crystal; case; functional; remark; energy gained on binding H from an interstitial site 6.8 Å deep in the Ge (positive if bound), with EF at the Ge valence-band maximum [eV]; H binding energy referenced to an interstitial site 6.8 Å inside the Ge (Fermi level at the center of the Ge bandgap, positive if favorable) [eV]; Eb (relative to H_i at 6.8 Å depth in Ge, EF = EC of Ge, positive if bound) [eV]
H-decorated •Ge≡Ge_3 center in the near-interface region of an Al2O3/Ge(001) stack; in the germanium, 0.3 Å away from interface 1 with Al2O3, top (001) face; r²SCAN; "one site in one model; includes a wider rearrangement of the stack; a lower structure may be missing; not checked against measurements"; 0.62; 0.88; 0.96